First-principles data

## Sb–Te glass (35 at.% Sb and 65 at.% Te)
r2SCAN with HSE06's shift results
remark: a learned potential made the glass
refractive index at 1550 nm: 5.043

## amorphous Ge44S32Te24
r2SCAN with HSE06's shift results
remark: a learned potential made the glass
refractive index at 1550 nm: 3.416